compound	system	method	remark	result
pyridine adsorbed on amorphous Si3N4 with 4.3 F and 4.3 NH per nm²	molecular adsorption, coverage 0.86 nm⁻²	r²SCAN+rVV10	one small patch, and a learned potential made the glass; the surface is metastable, as it has a lower form	shortest bond from adsorbate N to surface Si 2.12 Å
SiH3N(CH3)2_ad on the CoSi(100) facet terminated by both Co and Si and already bearing CO at a surface density of 3.4 nm⁻²	1.17 nm² surface supercell	rev-vdW-DF2	an adsorbed state may be short-lived; it may split as it lands	shortest bond from adsorbate N to surface Si 1.99 Å; shortest bond from adsorbate Si to surface Co 2.22 Å; shortest bond from adsorbate Si to surface Si 2.86 Å; shortest bond from adsorbate H to surface Co 1.50 Å; longest C-N bond length within the adsorbate 1.49 Å; N-Si bond length within the adsorbate 1.88 Å
N(CH3)2 on Si-precovered (13.7 nm⁻²), Si-terminated NbSi2(10-12)	1.53 nm² surface supercell	rev-vdW-DF2	the surface itself rearranges; the layer rearranges into a higher form than its reference, and a lower one may exist; the layer has a lower arrangement that the search missed	shortest bond from adsorbate N to surface Si 1.74 Å; longest C-H bond length within the adsorbate 1.11 Å; C-N bond length within the adsorbate 1.46 Å